Computed values

We ran detailed balance with unit sticking on optB88-vdW//rev-vdW-DF2 on RhI3 adsorbed on Rh(111) (remark: the same calculation in rev-vdW-DF2 missed its lab check on binding energies) and found that its log10 of the desorption rate constant in s⁻¹ at 200 °C is -48.7, its log10 of the desorption rate constant in s⁻¹ at 300 °C is -37.0 and its log10 of the desorption rate constant in s⁻¹ at 400 °C is -28.9.
We ran detailed balance with unit sticking on rev-vdW-DF2 on SiF2I2 adsorbate on the silicon-terminated (112) face of tetragonal-phase MoSi2 (remark: this method missed its lab check on binding energies) and found that its log10 of the desorption rate constant in s⁻¹ at 200 °C is 11.8, its log10 of the desorption rate constant in s⁻¹ at 300 °C is 12.6 and its log10 of the desorption rate constant in s⁻¹ at 400 °C is 13.2.
When HCN on the mixed aluminum/iridium-terminated IrAl (110) surface is calculated with detailed balance with unit sticking on RPBE//rev-vdW-DF2 (remark: the same calculation in rev-vdW-DF2 missed its lab check on binding energies), the log10 of the desorption rate constant in s⁻¹ at 200 °C is 11.9, the log10 of the desorption rate constant in s⁻¹ at 300 °C is 12.8 and the log10 of the desorption rate constant in s⁻¹ at 400 °C is 13.3.
We ran detailed balance with unit sticking on r2SCAN+rVV10//rev-vdW-DF2 on the MoO2 adsorbate on Mo(321) (remark: the same calculation in rev-vdW-DF2 missed its lab check on binding energies) and found that its log10 of the desorption rate constant in s⁻¹ at 200 °C is -66.0, its log10 of the desorption rate constant in s⁻¹ at 300 °C is -51.3 and its log10 of the desorption rate constant in s⁻¹ at 400 °C is -40.9.